[DFT-HSE06] AgGa6 [P4/mmm], neutral Ga vacancy (12-fold site), 28-atom cell, Ga-rich (remark: doubtful: it includes the strain energy of another functional's geometry): ΔE_f = 0.10 eV
[DFT-HSE06] Sr3ZrFe2O9 [P-3m1], neutral iron vacancy defect (VFe), 45 atoms per supercell, pure elements as reference (remark: doubtful: it includes the strain energy of another functional's geometry): ΔE_f = 9.19 eV
[DFT-PBEsol] Cd5ZnSe3Te3 [P3m1], neutral tellurium vacancy defect (VTe) (site 1 of 3), 36 atoms per supercell, pure elements as reference: ΔE_f = 2.18 eV
[DFT-HSE06] In5Ga3As8 [P3m1], neutral Ga-on-In antisite (site 3 of 3), 32-atom cell, from the pure elements (remark: doubtful: it includes the strain energy of another functional's geometry): ΔE_f = -0.14 eV
[PET-OMAD-S (machine-learned potential)] BaAuIn3 [I4mm], neutral indium vacancy defect (VIn) (4-fold site), 25 atoms per supercell, pure elements as reference: ΔE_f = 1.22 eV
[DFT-r2SCAN] Y6NiSn2 [P-62m], neutral Ni-on-Sn antisite, 27-atom cell, from the pure elements (remark: doubtful): ΔE_f = 0.64 eV
[r2SCAN+rVV10+SOC] RhPtGe [F-43m], neutral platinum vacancy defect (VPt), 24 atoms per supercell, pure elements as reference: ΔE_f = 1.73 eV
[BEEF-vdW] Ni8Ge [I4/mmm], neutral Ni vacancy (next to 1 Ge and 11 Ni), 27-atom cell, Ge-rich (remark: doubtful: it includes the strain energy of another functional's geometry): ΔE_f = 1.20 eV
[DFT-HSE06] ScZrSi [P4/nmm], neutral Zr-on-Sc antisite, 24-atom cell, from the pure elements (remark: doubtful: it includes the strain energy of another functional's geometry): ΔE_f = 0.18 eV
[DFT-r2SCAN] ordered In0.375Ga0.25Al0.375P [Pm], neutral phosphorus vacancy defect (VP) (site 4 of 8), 32 atoms per supercell, pure elements as reference (remark: doubtful): ΔE_f = 2.84 eV
[optB88-vdW] La3Rh9B2Ge [P-3m1], neutral lanthanum vacancy defect (VLa) (site 2 of 2), 30 atoms per supercell, pure elements as reference (remark: doubtful: it includes the strain energy of another functional's geometry): ΔE_f = 6.44 eV
[DFT (LDA)] Ti2NbRuAl4 [Pmmm], neutral hydrogen interstitial defect (H_i), 32 atoms per supercell, pure elements as reference (remark: doubtful: it includes the strain energy of another functional's geometry): ΔE_f = -0.21 eV
[rVV10] ZrMoSeTe3 [P3m1], neutral zirconium vacancy defect (VZr), 24 atoms per supercell, pure elements as reference: ΔE_f = 3.54 eV
[SevenNet-l3i5 (machine-learned potential)] Mg4CdZnO6 [C2/m], neutral cadmium antisite on the zinc site (CdZn), 48 atoms per supercell, pure elements as reference: ΔE_f = 0.74 eV
[DFT-PBEsol] YGa6Al [P4/mmm], neutral carbon interstitial defect (C_i), 64 atoms per supercell, pure elements as reference (remark: doubtful): ΔE_f = 1.74 eV
[DFT-PBEsol] La4Ga3Sn [Pmm2], neutral lanthanum vacancy defect (VLa) (next to 5 Ga and 2 Sn), 32 atoms per supercell, pure elements as reference: ΔE_f = 3.05 eV
[DFT-r2SCAN] La3TlC [Pm-3m], neutral interstitial lanthanum (La_i), 35 atoms per supercell, pure elements as reference: ΔE_f = 1.76 eV
[DFT-PBEsol] CaLaCuTe3 [Cmcm], neutral calcium vacancy defect (VCa), 36 atoms per supercell, pure elements as reference: ΔE_f = 4.22 eV
[SevenNet-l3i5 (machine-learned potential)] Cd3InAlO6 [R3m], neutral oxygen vacancy defect (VO) (site 6 of 6), 33 atoms per supercell, pure elements as reference: ΔE_f = 3.64 eV
[AM05] In4Al4As3Sb5 [Cm], neutral Cu interstitial, 32-atom cell, from the pure elements (remark: doubtful: it includes the strain energy of another functional's geometry): ΔE_f = 1.37 eV
[DFT-HSE06] Al8NP7 [P-4m2], neutral aluminum vacancy defect (VAl) (next to 4 P), 64 atoms per supercell, pure elements as reference (remark: doubtful: it includes the strain energy of another functional's geometry): ΔE_f = 5.98 eV
[DFT-HSE06] YNi2In [P63/mmc], neutral yttrium antisite on the indium site (YIn), 32 atoms per supercell, pure elements as reference (remark: doubtful: it includes the strain energy of another functional's geometry): ΔE_f = 0.66 eV
[r2SCAN+D3(BJ)-ATM] ordered Mg0.5Cd0.5S0.75Se0.25 [Cmmm], neutral hydrogen interstitial defect (H_i), 32 atoms per supercell, pure elements as reference: ΔE_f = 1.55 eV
[PET-OMat-S (machine-learned potential)] Sc4PdNi2Cu [R-3m], neutral palladium vacancy defect (VPd), 32 atoms per supercell, pure elements as reference: ΔE_f = 2.05 eV
[DFT-PBEsol] NpAsSe [P4/nmm], neutral arsenic vacancy defect (VAs), 24 atoms per supercell, pure elements as reference: ΔE_f = 1.60 eV
[r2SCAN+D3(BJ)-ATM+SOC] Cs2BiF6 [P-3m1], neutral F vacancy, 27-atom cell, from the pure elements (remark: doubtful: it includes the strain energy of another functional's geometry): ΔE_f = 1.41 eV
[DFT-PBEsol] Y8ZnP3Te4 [R-3m], neutral Te vacancy (site 1 of 2), 32-atom cell, from the pure elements: ΔE_f = 4.12 eV
[PET-OMat-S (machine-learned potential)] ordered In0.5Al0.5As0.25Sb0.75 [P1], neutral arsenic antisite on the antimony site (AsSb) (next to 3 Al and 1 In), 32 atoms per supercell, pure elements as reference: ΔE_f = -0.43 eV
[PET-MAD-S 1.6 (machine-learned potential)] FrGaP [Immm], neutral gallium antisite on the phosphorus site (GaP), 30 atoms per supercell, pure elements as reference: ΔE_f = 1.78 eV
[DFT (LDA)] ordered InGaS1.5Se1.5 [Cm], neutral interstitial sulfur (S_i), 30 atoms per supercell, pure elements as reference (remark: doubtful: it includes the strain energy of another functional's geometry): ΔE_f = 0.71 eV
[DFT-r2SCAN] Fe4GaGe3 [R3], neutral iron vacancy defect (VFe) (next to 6 Fe, 2 Ga and 5 Ge), 32 atoms per supercell, pure elements as reference (remark: doubtful): ΔE_f = 0.47 eV
[DFT-r2SCAN] ordered AlP0.25As0.25Sb0.5 [R3m], neutral aluminum vacancy defect (VAl) (next to 1 P and 3 Sb), 32 atoms per supercell, pure elements as reference (remark: doubtful): ΔE_f = 2.67 eV